Within PBEsol ΔSCF on r2SCAN+rVV10 geometries, an N atom (in F2HN, which has no bond to the surface; bonded to H and 2 F; donating an H bond to F) of reacted NF3 (split into F2HN (with H from the slab, with no bond to the surface) and F (on Si)) on H–Si(110) (one Si–H bond per top-layer atom) (coverage 0.80 per nm²) (remark: not checked against measurements; other products may be lower; less sure, as electrons probably drifted into a level that the hole pulls down; a charge-transfer final state, so the main line may lie higher) is found to have a N 1s CLS relative to N coordinated to 3 F in an isolated NF$_{3}$ molecule of -6.12 eV.

Within HSE06 ΔSCF on r2SCAN+rVV10 geometries, an N atom (in a molecule with no bond to the surface; bonded to H, N and C; accepting an H bond from O) of intact adsorbed tBuNHNH2 on α-cristobalite SiO$_{2}$(101) surface with 4.9 single silanol groups per nm² (coverage 0.61 per nm²) (remark: not checked against measurements) is found to have a core-level N 1s binding-energy shift (relative to N bonded to H, N and C in gaseous tBuNHNH2) of 0.93 eV.

An N atom (in C6H19N3OTa; bonded to 2 C and Ta; accepting an H bond from O; one of 2 alike) of the adsorbed product of the step O-Ta(NMe2)4* + H2O → O-Ta(NMe2)3(OH)* + HNMe2 (earlier: Ta(NMe2)5 binds at O-H and loses NMe2 as HNMe2) on hydroxylated ($\bar{1}$11) surface of monoclinic HfO$_{2}$ with 2.3 terminal and 2.3 bridging OH groups per nm² (coverage 0.76 per nm²) was studied in PBEsol ΔSCF on r2SCAN+rVV10 geometries (remark: not checked against measurements; the product may have lower forms), where its N 1s binding energy shift with respect to N bonded to 2 C and Ta in gaseous pentakis(dimethylamido)tantalum, average of 5 such atoms equals 0.21 eV.

An N atom (in C10H24N3W; bonded to C and W, and to 2 Mo of the surface) of reacted W(NtBu)2(NMe2)2 (split into C10H24N3W (on Mo) and C2H6N (on Mo)) on clean Mo(110) (coverage 0.65 per nm²) was studied in RPBE ΔSCF on r2SCAN+rVV10 geometries (remark: not checked against measurements; other products may be lower), where its core-level N 1s binding-energy shift (relative to N bonded to C and W in gaseous W(NtBu)2(NMe2)2, after adding the adsorbate-free surface's work function) equals 0.17 eV.